Simulation summary

* cubic MnTa (No. 221), (110)-oriented surface, 6.4 Å thick film: HSE06 hybrid DFT calculated band gap 0.00 eV
* tetragonal Ag₄Au (No. 139), (110)-oriented surface, 8.1 Å thick film: r²SCAN+SOC calculated band gap 0.00 eV
* N2S3Cl2 (P21), sheet, 2 layers: HSE06+D3 calculated band gap 2.47 eV
* tetragonal Ni₂PtZr₂ (No. 127), (100)-oriented surface, 6.9 Å thick film: DFT (PBEsol) calculated band gap 0.00 eV